Computed values

1. layered hexagonal phase of AlN containing magnesium at 16.7% and titanium at 16.7% of the cation sites, constrained to stay flat, clamped to the wurtzite phase's (0001) plane at -2% biaxial strain, one quasi-random Al32Mg8Ti8N48 cell: r2SCAN+rVV10 (remark: not checked against measurements) energy relative to the wurtzite film 409.3 meV per formula unit
2. planar-constrained hexagonal h-AlN with 8.33% of the cations replaced by Y, clamped to the wurtzite phase's (0001) plane at -1% biaxial strain, one quasi-random Al44Y4N48 cell: r2SCAN+rVV10 (remark: not checked against measurements) energy relative to the wurtzite film 484.7 meV per formula unit